Simulation summary

Mn substituting for Cu at the coincidence interface of Al-terminated θ-CuAl2(001) with Ti(0001), 1.08 nm² of interface per solute atom, supercell with 3:15 surface cells, rotation angle 15°, in-plane strains in Ti of 0.1% and -3.6% by r2SCAN (remark: not checked against measurements; an idealized interface, with no sites tried inside the Ti; the partner has distorted; the host has moments that may be an artifact; the interface was relaxed in a higher electronic state) → minimum segregation energy over all sites, relative to a substitutional site in bulk CuAl2 (negative if bound) -0.30 eV
monoclinic ZrO2 [P2_1/c, no. 14], oxygen-site nitrogen neighboring zirconium-site magnesium, charge +2, spin 1/2, on the O site with 3 Zr at a mean 2.09 Å, about C1 symmetry, nucleus: Zr with 7 O at 2.09 to 2.28 Å, 3.31 Å from the atom with the most spin by HSE06 (remark: the isotropic part is numerically unsure by about 3 MHz; the isotropic part lacks core polarization) → ⁹¹Zr hyperfine interaction tensor eigenvalue closest to zero -14.1 MHz, A(⁹¹Zr) principal value (middle in magnitude) -14.5 MHz, largest-magnitude principal value of the ⁹¹Zr hyperfine tensor -22.7 MHz
pristine (111) facet of Ni, ordered monolayer of the phosphonic acid C11H25O3P (R-PO(OH)2 → RPO3H* + ½ H2, R = undecyl), surface density 4.81 molecules per nm², 1 in each cell by r2SCAN+rVV10 on rev-vdW-DF2 geometries (remark: this kind of calculation missed its lab check; such changes were mostly too negative) → change in work function after coating (Δφ) -1.21 eV
amorphous mixed oxide of indium, gallium and zinc in the atomic proportions 4:1:1, In atom (bonded to 6 O; 3.49 Å from the defect) at interstitial H (charge -1; as H on metal; nearest metals In at 1.8 Å, In at 3.1 Å, In at 3.4 Å, In at 3.5 Å and In at 3.5 Å) by LAK on r2SCAN geometries (remark: such values missed their lab check, which had only other elements; a learned potential made the glass; usually not the lowest form at this charge) → C_Q(¹¹⁵In) -197 MHz
amorphous In-Ga-Zn oxide (In:Ga:Zn = 3:2:1), Zn atom (neighbours O at 1.98, 1.99, 2.01 and 2.01 Å; nearest metal Ga at 3.29 Å; 2.78 Å from the defect) at interstitial H (charge +1; as a hydroxyl; nearest metals Ga at 2.5 Å, In at 2.7 Å, Zn at 2.8 Å, Ga at 3.1 Å and In at 3.1 Å) by r2SCAN (remark: not checked against measurements; a learned potential made the glass; includes a lasting rearrangement of the glass; without the cell's charged background, about 0.2 eV higher per unit of positive charge; with the core hole its sign may differ) → initial-state ΔBE(Zn 1s) vs. the Zn mean in the defect-free film 0.17 eV, Zn 1s binding energy shift in the initial-state approximation, relative to the same atom without the defect 0.56 eV
decomposition of HCHO* to HCO* + H* on the (110) surface of molybdenum precovered with ethylbenzene at 1.7 molecules per square nanometer, 1.75 nm² cell, PhEt: ethylbenzene by RPBE//rev-vdW-DF2 (remark: the search may have missed a lower arrangement of the layer; the clean surface's cell may differ in width) → change in transition-state energy from the clean surface, with both energies relative to the gas 0.20 eV
ZB GaAs, gallium-site manganese, charge 0, spin 2, about C3v symmetry, nucleus: Mn with 4 As at 2.50 to 2.52 Å, part of the defect and with the most spin by DD-PBE0 on HSE06 geometries (remark: transition-metal guests' couplings missed their lab check; the orbital term is left out, and may be large) → isotropic ⁵⁵Mn HFC a_iso -60.9 MHz, ⁵⁵Mn dipolar HFC constant (A∥ − A_iso)/2 -5.20 MHz
4H-SiC [P63mc], Mg on Si's site next to S on C's site, 4H polytype, charge +1, spin 1/2, on the quasi-cubic site of C and the quasi-cubic site of Si, about C1 symmetry, nucleus: C with 3 Si at 1.85 to 1.87 Å and 1 Mg at 2.10 Å, with the most spin by r2SCAN on HSE06 geometries (remark: in a test radical the isotropic part was over 25% off the all-electron value) → isotropic HFCC for ¹³C 61.6 MHz, anisotropic ¹³C HFC A_aniso (A∥ = A_iso + 2A_aniso) 40.1 MHz
HfCp(NMe2)3 adsorbed on GaN(0001), with NH2 on three in four of the top Ga atoms and NH3 on the rest, coverage 0.95 per nm², intact by r2SCAN+rVV10 (remark: the slab has an unscreened polarization field) → net atoms-in-molecules (Bader) charge on the adsorbate -0.01 e, vacuum level shift ΔE_vac due to adsorption -0.09 eV
MoOBr* → MoBr* + O* elementary reaction on Si-terminated Mo3Si ((110) facet) with an O precoverage of 8.9 per nm², periodic surface cell of 1.35 square nanometres by harmonic transition-state theory on optB88-vdW//rev-vdW-DF2 (remark: the same calculation in rev-vdW-DF2 missed its lab check on clean surfaces' barriers; the surface itself rearranges; the layer has a lower arrangement that the search missed; the layer rearranges into a higher form than its reference, and a lower one may exist) → log10 of the forward rate constant in s⁻¹ at 200 °C 4.7, log10 of the forward rate constant in s⁻¹ at 300 °C 6.2, log10 of the forward rate constant in s⁻¹ at 400 °C 7.2
amorphous GeSe2, reaction Se-Se + HBr → Se-Br + H-Se of one molecule with one Se-Se bond, at one 2.36 Å bond picked as typical, with the attacked Se bonded to 1 Ge and 1 Se, and the leaving Se to 1 Se and 1 Ge at an angle of 101° to the bond by r2SCAN+rVV10 (remark: not checked against measurements; a learned potential made the glass) → initial-state energy (molecule next to the bond) referenced to the free gas and the bare glass -0.25 eV
initially bare TiN(100), with N replaced by O at 11.2 per nm², recoil ejection of O from the surface, outermost O atom with 4 O-Ti bonds to the surface, recoil along the outward surface normal, 0.71 nm² cell, 0 K by PBEsol on r2SCAN geometries (remark: not checked against measurements) → neutral O removal energy at frozen geometry 9.35 eV
zinc-blende BN, boron-site cobalt, charge +1, spin 1/2, about Cs symmetry, nucleus: N with 4 B at 1.54 to 1.57 Å, 3.96 Å from the atom with the most spin by DD-PBE0 on HSE06 geometries → ¹⁴N isotropic hyperfine coupling constant 4.56 MHz, ¹⁴N dipolar HFCC A_dip (A∥ = A_iso + 2A_dip) 1.02 MHz, ¹⁴N NQCC -0.31 MHz, local spin population from Voronoi analysis 0.015 electrons
m-HfO2(-111) surface with mixed hydroxylation, 2.3 bridging and 2.3 terminal OH per nm², reaction O-H* + O-Zr(NMe2)3* → (O)2Zr(NMe2)2* + HNMe2 (later ligand exchange; following O-H* + Zr(NMe2)4 → O-Zr(NMe2)3* + HNMe2; the grafted Zr is bonded to two O of the surface), 1.31 nm² simulation cell by rev-vdW-DF2//r2SCAN+rVV10 (remark: r2SCAN+rVV10 missed its lab check on barriers; other bonds change too; the path ends above the lowest product, and the step's own rise may be far lower) → ΔE‡_overall, largest rise from any state to a subsequent one, desorption step included 1.73 eV
amorphous ternary oxide containing indium and zinc in a mole ratio of 1 to 2, Zn atom (bonded to 4 O; 3.78 Å from the defect) at interstitial H (charge -1; as a hydroxyl; nearest metals Zn at 2.5 Å, Zn at 2.6 Å, Zn at 2.6 Å, In at 2.7 Å and In at 2.7 Å) by LAK on r2SCAN geometries (remark: such values missed their lab check; a learned potential made the glass; it may ionize in a larger cell; metals trap two of the electrons, and in HSE06 such forms are almost never as stable as charge +1; includes a lasting rearrangement of the glass) → QCC C_Q for Zn-67 -14.6 MHz
amorphous In-Zn oxide (In:Zn = 2:1), O atom (bonded to 4 In at 2.16 to 2.43 Å), defect-free, quenched sample 3 by r2SCAN with semicore states (remark: such values missed their lab check; a learned potential made the glass) → electric quadrupole coupling constant C_Q of the O-17 nucleus 1.84 MHz
uncovered Al(111) surface, reaction MoOCl4 → MoOCl3* + Cl* (dissociative adsorption), 1.10 nm² simulation cell by r2SCAN+rVV10 (remark: a structure isn't fully relaxed; the saddle may be that of another motion) → ΔE_ZPE of the intrinsic activation barrier (adsorbed state → TS) 0.00 eV
the gas-phase dissociative electron attachment e⁻ + LaCl3(PMe3) → LaCl3⁻ + PMe3 by PBE0-D3(BJ)//ωB97X-D3(BJ) (remark: not checked against measurements) → thermochemical onset at 0 K -0.12 eV
one fluorine atom introduced into the amorphous Ti47N33O20 structure, model-averaged, top saddle of the lowest-energy percolating diffusion path by r2SCAN (remark: a learned potential made the glass) → dNN of F 1.96 Å, number of host atoms coordinating F 3.7
elementary step CH3OH* → CH3O* + H* on the Ir(111) surface precovered by 2.5 Me-amd nm⁻², 1.61 nm² cell, Me-amd: N,N'-dimethylacetamidinate by r2SCAN+rVV10//rev-vdW-DF2 (remark: the same calculation in rev-vdW-DF2 missed its lab check on clean surfaces' barriers) → reaction barrier measured from the adsorbed reactant 0.62 eV, reverse barrier referenced to the products adsorbed separately 0.66 eV
Ag(100) slab, initially bare, with O surface coverage of 3.0 atoms per square nanometre, in-plane supercell area: 1.33 nm2 by r2SCAN+rVV10 → q_Ag from Bader analysis before modification, averaged over surface Ag that will bond to 1 added O -0.02 e, mean net atomic charge (Bader) after modification, surface Ag with 1 added O neighbors 0.21 e, average initial length of the Ag–Ag back bonds left unbroken by the modification, for surface Ag atoms that bond to 1 added O 2.870 Å, mean bond distance from surface Ag carrying 1 added O to its back-bonded Ag neighbours, intact bonds, after modification 2.881 Å
zinc-blende Si0.5Ge0.5 [F-43m, no. 216], silicon-site mercury, an ordered alloy, charge -1, spin 1/2, about Cs symmetry, nucleus: Hg with 4 Ge at 2.50 to 2.63 Å, part of the defect, 2.63 Å from the atom with the most spin by PBEsol on HSE06 geometries (remark: sensitive to the k-mesh) → local spin population from Voronoi analysis 0.092 electrons
SiO2 on Si(111), O atom (bonded to 2 Si at 1.59 to 1.78 Å with an angle of 120°; 2.3 Å from the defect's centre; 5.8 Å into the amorphous SiO2 from the other interface) at interstitial H (charge -1; 6.0 Å into the amorphous SiO2 from the interface) in a stack by HSE06 (remark: one small model of the interface) → ground-state IAO charge of O -0.94 e
clean AlAs(001)-c(4×4)β, reaction PH2C(CH3)3(g) → PHC(CH3)3* + H* (dissociative adsorption) at the two atoms of one dimer (bare As and bare As), mid-block dimer, 1.28 nm² cell by HSE06-D3(BJ)//r2SCAN+rVV10 (remark: not checked against measurements) → reactant Ead (negative for exothermic adsorption) -0.60 eV, energy of reaction from the separated reactants to the product, minimized over the sites tried -0.78 eV
amorphous ternary oxide containing gallium and zinc in a mole ratio of 5 to 1, H atom (of a hydroxyl; nearest O at 1.001 and 1.61 Å; its O has Ga at 1.90 Å (which has 4 O), Ga at 2.01 Å (5 O)) at interstitial H (charge -1; as a hydroxyl; nearest metals Ga at 2.3 Å, Ga at 2.4 Å, Ga at 2.6 Å, Zn at 2.7 Å and Ga at 3.1 Å) by LAK on r2SCAN geometries (remark: such values missed their lab check, which had only other elements; a learned potential made the glass; metals trap two of the electrons) → ²H NMR quadrupolar coupling parameter C_Q 0.183 MHz, quadrupolar asymmetry parameter ηQ 0.11
hafnon (HfSiO4), silicon-site scandium by r2SCAN (remark: this charge state isn't settled) → nearest-neighbour Sc–O distance, charge state +3 1.90 Å, off-centre displacement of the Sc atom at charge +3 1.66 Å, nearest-neighbour Sc–O distance, charge state +2 1.89 Å, off-centre displacement of the Sc atom at charge +2 1.38 Å, nearest-neighbour Sc–O distance, charge state -1 1.89 Å, off-centre displacement of the Sc atom at charge -1 0.00 Å
one N atom replacing one O atom in amorphous In-Zn oxide (In:Zn atomic ratio 5:1), site: O, original bonds: O–In 2.05 Å, O–In 2.09 Å, O–In 2.09 Å by HSE06 (remark: a learned potential made the glass; not checked against measurements, and a related check on crystals missed; a single hole may be bound too weakly; one site in one model; may include the glass's own relaxation; includes a lasting rearrangement of the glass) → effective correlation energy U -0.74 eV
ordered Mg0.5Zn0.5Se [P-4m2, no. 115], magnesium-site yttrium, ordered alloy, under the most favorable growth conditions for the defect, Δμ_Y = -3 eV and Δμ_Mg = -1.29 eV relative to the elemental phases by r2SCAN+rVV10 with HSE06 band edges + a hydrogenic model with r2SCAN's band mass (remark: not checked against measurements) → defect formation energy at the valence band maximum (q = 0) 2.23 eV
α-cristobalite SiO2(101) surface with 4.9 single silanol groups per nm², band of the bend of OH bonded to Hf and Si (one mode per cell) at the reacting site after the step Hf-O-H* + Hf(NMe2)4 → Hf-O-Hf(NMe2)3* + HNMe2 (earlier: HfCl4 binds at O-H and loses Cl as HCl, then H2O replaces the grafted group's Cl with OH, releasing HCl (three times)), slab model with a cell area of 1.6 nm² by r2SCAN+rVV10 (remark: not checked against measurements; the product may have lower forms) → IR intensity per cell with the field normal to the surface 1.0 km/mol
anatase TiO2(001) hydroxylated to 4.7 terminal OH groups/nm², C atom (in C8H26N4Zr; bonded to 3 H and N; one of 8 alike) of reacted Zr(NMe2)4 (turned into C8H26N4Zr (with H2 from the slab, on O)), θ = 0.78 nm⁻² by r2SCAN+rVV10 (remark: the real surface's full reconstruction is left out; other products may be lower) → length of the C–H bond 1.09 Å, length of the C–N bond 1.48 Å, vertical position with respect to the top non-H surface atom prior to adsorption 2.6 Å
pristine (111) facet of Rh, ordered monolayer of the alkyne C20H38 (R-C≡CH → RCC* + ½ H2, R = octadecyl), surface density 4.6 molecules per nm², 2 in each cell by rev-vdW-DF2 (remark: this kind of calculation missed its lab check; such tilts were far too large) → tail tilt ⟨θ⟩ from the surface normal 36 degrees
H2 adsorbed on Al/Ni-terminated NiAl(110) precovered with 7.5 I per nm², 0.94 nm² cell by optB88-vdW//rev-vdW-DF2 (remark: a rough estimate, and no saddle) → molecular penetration barrier of the covering layer, gas-phase reference 0.77 eV